Calculated properties

methyl-terminated amorphous SiO2 (model SiOCH, 2.8 Si-CH3 nm⁻² and 1.4 OH nm⁻²) with MoCl5 chemisorbed via O-H* + MoCl5 → O-MoCl4* + HCl, H2 adsorbed, 1.45 nm² cell by HSE06-D3(BJ)//r²SCAN+rVV10 (remark: not checked against measurements; one patch of a glass that a learned potential made; the reference surface relaxed to a lower form; the slab may have a lower form) => non-dissociative adsorption energy (negative if bound) -0.05 eV
a-InGaZnO4 with OH coverage of 6.9 nm⁻², C atom (in CH3; bonded to 3 H, and to Ga of the surface) of reacted GaMe3 (split into C2H6Ga (on O) and CH3 (on Ga)), coverage 0.86 per nm² by HSE06 ΔSCF on r²SCAN+rVV10 geometries (remark: not checked against measurements; one small patch, and a learned potential made the glass; the surface is metastable, as it has a lower form; other products may be lower) => ΔBE(C 1s) vs. C bonded to 3 H and Ga in GaMe3(g) -1.19 eV